We ran r2SCAN+U on CrMnLaSr3O8 (Amm2, orthorhombic) (T = 300 K) and found that its median mean free path Λ of thermal energy carriers is 55 nm, its median velocity of the phonons responsible for heat conduction is 3.5 km s⁻¹ and its median τ of heat-carrying phonons is 13 ps.

When K2SbB3O8 (P21/c) (at 600 K) is calculated with r2SCAN, the median mean free path Λ of thermal energy carriers is 2.4 nm, the median velocity of the phonons responsible for heat conduction is 2.3 km s⁻¹ and the median τ of heat-carrying phonons is 1.1 ps.

We ran r2SCAN+U on Ta2CoMg2O8 (C2/c, monoclinic) (T = 600 K) and found that its median mean free path Λ of thermal energy carriers is 15 nm, its median velocity of the phonons responsible for heat conduction is 2.7 km s⁻¹ and its median τ of heat-carrying phonons is 5.4 ps.

We ran r2SCAN+rVV10 on Ba3YInS6 (R-3c) (at 300 K) and found that its median mean free path Λ of thermal energy carriers is 35 nm, its median velocity of the phonons responsible for heat conduction is 2.4 km s⁻¹ and its median τ of heat-carrying phonons is 12 ps.

We ran r2SCAN on Al10Ba3GeO20 (C2/m, monoclinic) (T = 600 K) and found that its median mean free path Λ of thermal energy carriers is 27 nm, its median velocity of the phonons responsible for heat conduction is 3.2 km s⁻¹ and its median τ of heat-carrying phonons is 7.9 ps.

When Ta2Sr3O8 (C2/c, monoclinic) (T = 600 K) is calculated with r2SCAN, the median mean free path Λ of thermal energy carriers is 25 nm, the median velocity of the phonons responsible for heat conduction is 2.5 km s⁻¹ and the median τ of heat-carrying phonons is 7.5 ps.

When Na4Al3Ge3O12Br (P-43n) (at 300 K) is calculated with r2SCAN, the median mean free path Λ of thermal energy carriers is 100 nm, the median velocity of the phonons responsible for heat conduction is 2.5 km s⁻¹ and the median τ of heat-carrying phonons is 33 ps.

When RuSrO3 (P21/m, monoclinic) (T = 600 K) is calculated with r2SCAN, the median mean free path Λ of thermal energy carriers is 13 nm, the median velocity of the phonons responsible for heat conduction is 3.1 km s⁻¹ and the median τ of heat-carrying phonons is 3.7 ps.